formula & system & theory & remark & common logarithm of the rate constant of the back reaction in s⁻¹ per site, at 300 °C and unit coverages \\
\hline
dissociation of SiBrI$_{3}$* into SiI$_{3}$* and Br* on Si-terminated hexagonal MoSi$_{2}$(10$\bar{1}$1) & - & harmonic transition-state theory on r2SCAN+rVV10//rev-vdW-DF2 & the same calculation in rev-vdW-DF2 missed its lab check on barriers; the surface itself rearranges; an adsorbate has partly split & -9.2 \\
reaction HI* → H* + I* on Si-terminated MnP-type RhSi(011) (axes b < a < c) precovered with 8.8 I per nm² & slab cell with a surface area of 1.58 nm² & harmonic transition-state theory on optB88-vdW//rev-vdW-DF2 & the same calculation in rev-vdW-DF2 missed its lab check on clean surfaces' barriers; the layer rearranges into a higher form than its reference, and a lower one may exist; the barrier may be too high, as the path starts above the reactants' lowest state; the barrier may be too low, as DFT didn't follow the whole path & 5.6 \\